{"compound": "a-HfO2 (6.7 F/nm²)", "system": "surface Hf atom (bonded to 6 O, and to F of the adsorbate; 3.7 Å below the adsorbate-free surface's top heavy atom) beside intact adsorbed MoF6, surface coverage 0.84 nm⁻²", "method": "r2SCAN ΔSCF on r2SCAN+rVV10 geometries", "remark": "its lab check passed, but had no case like this; one small patch, and a learned potential made the glass; the surface is metastable, as it has a lower form; its calibration, in a metal, may not carry over; a bond of the surface opens; less sure for a transition metal in a compound", "binding energy Eb of the hafnium 4f7/2 level with respect to the vacuum level of the surface without adsorbates (calibrated to one measured line) [eV]": 22.18}